Simulation summary

| crystal | case | method | remark | result |
|---|---|---|---|---|
| breakdown of Al(C2H5)Cl2 already adsorbed on Al/Ni-terminated NiAl(110) into AlCl2* and C2H5* | - | RPBE//rev-vdW-DF2 | this method puts whole depositions too far uphill | surface reaction energy ΔE, each adsorbate in its own cell 0.42 eV |
| a-SiO2 (4.1 Si-CH3/nm²) | etch step (*O)3Si(CH3) + HF(g) + H2O(g) → (*O)3SiF + CH4(g) + H2O(g) (HF replacing CH3, with H2O as the proton's relay), reaction site: Si, initial bonds to O: 1.61, 1.64 and 1.66 Å, to C: 1.84 Å, bond broken: 1.84 Å, cell area: 1.45 nm² | r²SCAN+rVV10 | not checked against measurements; may include the release of crowding strain; one patch of a glass that a learned potential made; one site of one small amorphous model | overall reaction energy (isolated reactants to isolated products) -1.71 eV; final-state energy relative to the separated reactants (products still adsorbed) -2.19 eV; energy to remove the two co-adsorbed product molecules to the gas phase 0.48 eV |
| amorphous Si3N4 with 4.3 NH2 and 4.3 NH per nm² | reaction [CH3O3S]* + Ru(tmm)(CO)3 → [CH3O3S]Ru(tmm)(CO)2* + CO (Ru(tmm)(CO)3 = tricarbonyl(trimethylenemethane)ruthenium) at a full inhibitor layer of methanesulfonic acid (bound by MeSO3H + NH2* → CH3SO3* + NH3; 3.4 per nm²), 1.16 nm² cell | ωB97M-V//r²SCAN+rVV10 | not checked against measurements; its edge-sharing tetrahedra may be unusually reactive; one patch of a glass that a learned potential made; the slab has a lower form | adsorbed-product state energy with respect to the isolated reactants 0.68 eV; overall reaction energy, separated reactants to separated products 0.83 eV |
| amorphous MoO3 with 4.1 OH per nm² (a model of molybdenum's native oxide) | reaction O-[C6H11]* + MoCl5 → O-MoCl4* + [C6H11]Cl at a full inhibitor layer of 3-hexyne (bound by hexyne + H* → C6H11*; 2.7 per nm²), less one molecule per cell,, 1.46 nm² cell | rev-vdW-DF2//r²SCAN+rVV10 | not checked against measurements; one patch of a glass that a learned potential made | overall reaction energy, separated reactants to separated products 0.32 eV |
| the reaction CH2CCHCCH* → CHCCHCCH* + H* on Mo(321) | - | rev-vdW-DF2 | not checked against measurements | surface reaction energy ΔE, each adsorbate in its own cell -0.47 eV |
| decomposition of chemisorbed or physisorbed HCO to surface-bound CO and H on Co/Si-terminated CoSi2(110) | - | r²SCAN+rVV10//rev-vdW-DF2 | not checked against measurements | surface reaction energy ΔE, each adsorbate in its own cell -0.57 eV |
| RuH(PF2)(PF3)2* dissociation into RuH(PF3)2* and PF2* on Ru(0001) | - | r²SCAN+rVV10//rev-vdW-DF2 | this method puts whole depositions too far uphill; a bond is so stretched that an adsorbate may be little more than its pieces; a ligand is bound by another atom than usual | surface reaction energy ΔE, each adsorbate in its own cell 0.28 eV |
| clean Si(001)-2×1 | reaction C2H2(g) → C2H2* (addition to dangling bonds; one C atom bonds to each site) at the two atoms of one dimer (bare Si and bare Si), 2.36 nm² cell | r²SCAN+rVV10 | not checked against measurements | reaction energy ΔE, separated reactants → product -3.03 eV |